La2Cu5PdAl [Cm] / r²SCAN (remark: doubtful: the cell and its end members may not have kept one structure) / alloy formation enthalpy from the P-3m1 parent compounds La2Pd6Al and La2Cu6Al 10.00 meV/atom
La2Cu3Pd3Al [P1] / PBEsol (remark: doubtful: the cell and its end members may not have kept one structure) / alloy formation enthalpy from the P-3m1 parent compounds La2Pd6Al and La2Cu6Al -2.396 meV/atom